DD-PBE0 on r2SCAN+rVV10 geometries predicts that perovskite SrTiO$_{3}$ with 4 Sr replaced by Ba in a supercell of 8 formula units (one quasi-random cell, stress-free, space group Cc) (remark: not checked against measurements) has a theoretical band gap of 3.56 eV.